Compound  Space group  System  observed  Theory  Remark  Result
LiMg2Al2B10  P6/mmm  -  -  r2SCAN with the coupling to phonons  -  Sommerfeld coefficient γ in r2SCAN 7.60 mJ/(mol K²)
CsAu3  P6/mmm  -  -  r2SCAN, for the best-conducting or the mean polarisation  -  energy of the lowest plasmon for the best-conducting or the mean polarisation 1.20 eV
ZnF3  R-3c  -  -  r²SCAN  -  density 4.26 g/cm³; energy above competing phases 100 meV/atom; states at Fermi level 0.27 per eV per atom
LaCuSi  P-6m2  -  -  r²SCAN  -  resistivity at 300 K 63 μΩ cm
CsCl-type CsAu  Pm-3m  -  density 7.065 g/cm³ (CsCl type)  HSE  -  calculated least direct gap 2.03 eV; density 6.51 g/cm³
Rb2Ba2PI3  R-3m  -  -  r2SCAN+rVV10  -  net magnetic moment 0.0 μB per atom
PbSb  Fm-3m  -  -  r²SCAN  -  volume 32 Å³ per atom
GeCl2  Pnma  -  -  r2SCAN+rVV10  -  net magnetic moment 0.0 μB per atom
Nb2Pd  I4/mmm  -  -  r²SCAN  -  formation energy 0.0 eV per atom
CaLaN2H  Pmn21  -  -  r2SCAN+rVV10  -  net magnetic moment 0.0 μB per atom
Zr6ReTe2  P-62m  -  -  r²SCAN  -  volume 22 Å³ per atom
Sb2O2(SO4)  C2  -  -  G0W0@r2SCAN, before the exciton  -  calculated band gap by G0W0, before the exciton 6.02 eV
Ge2PoO6  P-31m  -  -  HSE  -  calculated band gap 4.0 eV
Cu2ZrTeI4  I4  -  -  r2SCAN+rVV10  -  volume 31 Å³ per atom
trirutile Al2TeO6  -  -  -  r2SCAN+rVV10  -  strongest infrared line between 770 and 1250 cm⁻¹ 791 cm⁻¹; share of the strongest infrared line between 770 and 1250 cm⁻¹ in the strength of all 1 %; strength of the strongest infrared line between 770 and 1250 cm⁻¹ 44 km/mol per formula unit; strength per volume of all the infrared lines between 770 and 1250 cm⁻¹ 0.51 km/mol per Å³
YSeBr  Pmmn  -  -  r2SCAN+D4  -  volume 31 Å³ per atom
AuSb7Te  P3m1  -  -  r²SCAN  -  width of the hyperbolic range of photon energy 0.00 eV; chroma C* 1; lightness L* 89; redness a* 0.00; yellowness b* 1; least plasma energy over polarisations 3.80 eV
HfSn  P213  -  -  r²SCAN  -  net magnetic moment 0.0 μB per atom
LiHF2 (lithium hydrogen difluoride)  R-3m  -  -  rev-vdW-DF2  -  volume 9 Å³ per atom
LiSbS2  C2/c  -  -  HSE  -  formation energy -0.7 eV per atom
LuAgTe2  P3m1  -  -  r2SCAN+rVV10  -  net magnetic moment 0.0 μB per atom
B2 HoHg  -  -  -  r²SCAN  -  resistivity at 300 K of a square wire 8 nm wide in r2SCAN 44.7 μΩ cm
ScSe (scandium monoselenide)  P-6m2  -  -  r²SCAN  -  formation energy -1.8 eV per atom
LiHfSe2  R-3m  -  -  r2SCAN+rVV10  -  volume 20 Å³ per atom
Ba2NiTe4  Immm  -  -  the learned potential PET-OMATPES, at its own relaxed structure and not DFT's  -  volume in a learned potential, at its own relaxed structure 37.14 Å³ per atom; formation energy in a learned potential, at its own relaxed structures -1.227 eV per atom; energy above rivals in a learned potential, at its own relaxed structures 125 meV per atom
MgPt2Ga  Fm-3m  -  -  r²SCAN  -  volume 15 Å³ per atom
ScZrGe  P4/nmm  -  -  GGA-PBEsol  -  formation energy -0.7 eV per atom
P4O10 (phosphorus(V) oxide)  R3c  -  -  r²SCAN  without LO-TO splitting  highest zone-center phonon frequency 1442 cm⁻¹
Ba2MgF6  Fm-3m  -  -  r²SCAN  -  net magnetic moment 0.0 μB per atom
NaSr2N  P-3m1  -  -  r²SCAN  -  formation energy -0.5 eV per atom
KW2O6  P4/m  wavelength: 633, thickness: 10  -  r²SCAN  -  redness a* 38; yellowness b* -4; chroma C* 38; share of sunlight that a flat surface absorbs 53 %; transmittance of daylight through a film 10 nm thick 97 %; width of the hyperbolic range of photon energy 0.17 eV
SrZnSn  P63/mmc  -  -  r²SCAN  -  density 5.33 g/cm³; energy above competing phases -47 meV/atom; cohesive energy 2.80 eV/atom; states at Fermi level 0.13 per eV per atom